TaAsTe (space group Immm), (001) slab, t_film = 6.4 Å by BLYP → work function Φ 4.47 eV